DFT results

Formula; Space group; System; Theory; Remark; Result
V2Ru2Ga; Cmcm; (001) surface, 8.3 Å film; HISS; doubtful: it includes the strain energy of another functional's geometry; surface energy 2.8 J/m²
RhZrAs (110) surface; #216; 6.4 Å thick; LDA; -; work function 4.2 eV
GaCuSr2O3S (100) surface; #129; 9.6 Å thick; LDA+U; doubtful: it includes the strain energy of another functional's geometry; surface energy 1.2 J/m²
Sc4GeS3 (100) surface; #139; 10.5 Å thick; HSE06; -; calculated band gap 0.0 eV
Ru3PtGeSi3; -; (110) film, about 11 Å thick, with Ga for the outermost Si; HISS; -; density of states within about 0.2 eV of the Fermi level 0.240 states/eV per atom
InRh4Ca2Sb3; #21; bismuth incorporated on the antimony sublattice (Bi_{Sb}) (4-fold site), 1/9 substitution; r2SCAN; -; substitution energy 0.8 eV
NiSrF6; #166; -; HSE06; -; calculated smallest direct gap 4.103 eV
Al2GaP3 (110) surface; #20; 5.2 Å thick; HSE06; -; ionization energy 6.3 eV
TiSnBa2O6; #225; -; LDA; doubtful; hole mass (harmonic mean over directions) 1.037 m_e
Nb4SrLi3O12; #204; sulfur incorporated on the oxygen sublattice (S_{O}), 1/24 substitution; LDA; doubtful: it includes the strain energy of another functional's geometry; substitution energy 4.5 eV
Cu3AsTe4; Pmn21; (110) surface, 10.9 Å film; HISS; -; density of states within about 0.2 eV of the Fermi level 0.404 states/eV per atom
ordered Hf0.5Zr0.5As0.5P0.5; #187; -; PBEsol; -; formation energy -1.3 eV per atom
Al2Ni2CoTi; #65; -; HSE06; -; calculated band gap 0.0 eV
Al2Zr8C3N3; #164; oxygen incorporated on the carbon sublattice (O_{C}) (site 1 of 2), 1/9 substitution; r²SCAN+SOC; -; density of states within about 0.4 eV of the Fermi level 0.315 states/eV per atom
Y3Ge2Si2; C2/m; (001) surface, 6.7 Å film; r²SCAN+SOC; -; work function 2.7 eV
Mn2BaGe2; #139; cesium incorporated on the barium sublattice (Cs_{Ba}), 1/5 substitution; AM05; doubtful: it includes the strain energy of another functional's geometry; substitution energy 2.2 eV